Within r²SCAN, Hg24Pb17Se11 (P4/mmm) is found to have a magnetization M of 0.0 Bohr magnetons per atom.
Within PBEsol, rhombohedral PbZrO3 (R3m) is found to have a magnetization M of 0.0 Bohr magnetons per atom.
Within r²SCAN+rVV10, TlGeClF2 (#11) is found to have a magnetization M of 0.0 Bohr magnetons per atom.
Within vdW-DF-cx, ScSeI (#59) is found to have a magnetization M of 0.0 Bohr magnetons per atom.
Within r²SCAN, antifluorite K2O (Fm-3m) is found to have a magnetization M of 0.0 Bohr magnetons per atom.
Within r²SCAN+rVV10, Lu3Cu4Si4 (#71) is found to have a magnetization M of 0.0 Bohr magnetons per atom.
Within HSE06, PtO (#131) is found to have a magnetization M of 0.0 Bohr magnetons per atom.
Within r²SCAN, γ-GeSi2N4 is found to have a magnetization M of 0.0 Bohr magnetons per atom.
CsBr2F (#129) was studied in r²SCAN+rVV10, where its magnetization M equals 0.0 Bohr magnetons per atom.
Within r²SCAN+rVV10, KAuTe (#63) is found to have a magnetization M of 0.0 Bohr magnetons per atom.
NaYRuH6 (#216) was studied in LDA, where its magnetization M equals 0.0 Bohr magnetons per atom.
ZrCl4 (#43) was studied in r²SCAN+rVV10, where its magnetization M equals 0.0 Bohr magnetons per atom.
CsAgCl2 (#166) was studied in r²SCAN, where its magnetization M equals 0.0 Bohr magnetons per atom.
Within r²SCAN, SrGeOSe2 (#19) is found to have a magnetization M of 0.0 Bohr magnetons per atom.
SrCu2GeSe4 (Ama2) was studied in r²SCAN+rVV10, where its magnetization M equals 0.0 Bohr magnetons per atom.
Within r²SCAN, ThIrB (#198) is found to have a magnetization M of 0.0 Bohr magnetons per atom.
Within r²SCAN, Sr3Al2O5Te (#198) is found to have a magnetization M of 0.0 Bohr magnetons per atom.
TiWB4 (#191) was studied in r²SCAN, where its magnetization M equals 0.0 Bohr magnetons per atom.
Within r²SCAN+rVV10, LuWN3 (#33) is found to have a magnetization M of 0.0 Bohr magnetons per atom.
LaAgSb2 (#139) was studied in r²SCAN+rVV10, where its magnetization M equals 0.0 Bohr magnetons per atom.
Within r²SCAN+rVV10, BaPd2As2 (#12) is found to have a magnetization M of 0.0 Bohr magnetons per atom.
Within r²SCAN, Sr3TeO4Br2 (#38) is found to have a magnetization M of 0.0 Bohr magnetons per atom.
Within r²SCAN, SrNi2As2 (#139) is found to have a magnetization M of 0.0 Bohr magnetons per atom.
Within r²SCAN, NbOCl3·H2O (#4) is found to have a magnetization M of 0.0 Bohr magnetons per atom.
Within r²SCAN, Ta2GeC (P63/mmc) is found to have a magnetization M of 0.0 Bohr magnetons per atom.
Within r²SCAN, BaRhIrAs2 (#119) is found to have a magnetization M of 0.0 Bohr magnetons per atom.
CsHgSb (#129) was studied in optB86b-vdW, where its magnetization M equals 0.0 Bohr magnetons per atom.
OsP (#62) was studied in r²SCAN, where its magnetization M equals 0.0 Bohr magnetons per atom.
Ge4Te3I2 (#8) was studied in r²SCAN+rVV10, where its magnetization M equals 0.0 Bohr magnetons per atom.
Within r²SCAN+rVV10, ScC2N3Te (#51) is found to have a magnetization M of 0.0 Bohr magnetons per atom.
PtO(SO4) (P-1) was studied in r²SCAN+D4, where its magnetization M equals 0.0 Bohr magnetons per atom.
Within r²SCAN, Ba2AgO2Cl2 (I4/mmm) is found to have a magnetization M of 0.0 Bohr magnetons per atom.